GFN1-xTB (tight binding) gives Ge3Si (P-4m2) (+4.5% uniaxial strain along [001]) a cell volume per atom of 24.1 Å^3/atom.
DFT-PBEsol predicts that GaAlP2 (P3m1) has a c13 of 41.72 GPa, a c33 of 181.7 GPa, a c44 of 38.71 GPa, a ν_H of 0.266, a Vickers hardness H_V from an empirical formula of 7.236 GPa and a longitudinal wave velocity of the polycrystalline aggregate of 6.797 km/s.
GFN1-xTB (tight binding) gives cubic boron arsenide (F-43m) (+4.5% axial strain along [111] at fixed cross-section) an electron band mass of 0.37 m_0.
DFT (r2SCAN) gives tetragonal GeLi2N2 (I4/mmm) a harmonic average of the effective mass of holes over crystal directions of 1.121 m_0.